Simulation summary

* bare W(110) versus amorphous Si3N4 with 4.3 NH2 and 4.3 NH per nm², initial uptake of Mo(CO)6 after the inhibitor CF3COOH (100 Pa; a layer with a one-molecule gap in each cell wherever it stays), precursor at 10 Pa: transition-state theory on rev-vdW-DF2//r2SCAN+rVV10 (no better than guessing on published processes) (remark: this method missed its lab check on sticking probabilities; first steps on ideal surfaces, not a film's selectivity; one patch of a glass that a learned potential made; the slab has a lower form; this approach missed its lab check on selectivity; uptake on Si3N4 may be too high; uptake on W(110) is rough) log10 of the relative uptake rate on W(110) versus Si$_{3}$N$_{4}$ at 150 °C 14.4, log10 of the relative uptake rate on W(110) versus Si$_{3}$N$_{4}$ at 250 °C 12.1, log10 of the relative uptake rate on W(110) versus Si$_{3}$N$_{4}$ at 350 °C 10.5